Calculated properties

Ag2HgGeTe3Se (Cm)
functional: HSE06+D3
calculated smallest direct gap: 0.61 eV
calculated band gap with SOC: 0.41 eV
density ρ: 6.82 g/cm^3
formation energy ΔE_cp relative to the most competing phases: 44 meV atom⁻¹

Zr2TaC2 (C2/c)
functional: DFT (r2SCAN)
average energy of a set of vacancies: 3.39 eV